compound & space group & system & method & remark & result \\
\hline
NbZr2N3 & Cmmm, #65 & - & TPSS & doubtful: it includes the strain energy of another functional's geometry & E_f -1.59 eV per atom \\
LaCuOS & P4/nmm & -1% biaxial strain in the (001) plane & DFT (PBEsol) & without LO-TO splitting & highest phonon wavenumber at q = 0 (without LO–TO splitting) 474 cm-1 \\
La3Ge2N3O4 & I-4m2, #119 & - & DFT (r2SCAN) & - & mh* (harmonic average over directions) 1.078 mₑ \\
InPS2Te2 & C2 & -1% biaxial strain in the (001) plane & GW (G0W0 from PBE) & - & calculated band gap 0.84 eV \\
Hg3Cd2Se2Te3 & Imm2, #44 & -3% equibiaxial strain in (001) & Stillinger-Weber (force field) & - & E_strain 10.58 meV per atom; average in-plane stress (tensile positive) -1.774 GPa \\
Zn3Cd2S4Se & R3m, #160 & - & revPBE+D3(BJ) & - & me* 0.15 mₑ \\
Ti2CuYO6 & Pmn2_1, #31 & - & PW91 & - & average volume per atom 11.4 Å³ per atom \\
Ni4PtFe3 & R-3m, #166 & +0.75% equibiaxial strain in (0001) & DFT (PBEsol) & - & unit cell dimension a 5.082 Å; c-axis length 12.37 Å; crystallographic density Dx 10.76 g/cm3; mean NN distance 2.531 Å; shortest bond length from Fe to its first coordination sphere 2.531 Å; largest Fe–ligand distance in the first coordination shell 2.541 Å \\
Zr5Al2C3 & R-3m & -2.4% uniaxial strain along [0001] & DFT (PBE) & - & mean density of states in a window of roughly ±0.2 eV centred on EF 0.279 states/eV per atom \\
hexagonal gadolinium(III) oxide & P-3m1, #164 & - & MS2 & - & maximum site-projected spin moment 6.822 μ_B \\
SnZrPtSe6 & - & 2D form & HSEsol & - & calculated Eg (direct) 1.784 eV \\
GeSi5N8 & Pm & -2% uniaxial strain along [100] & HSE06@PBE & - & calculated band gap 5.37 eV \\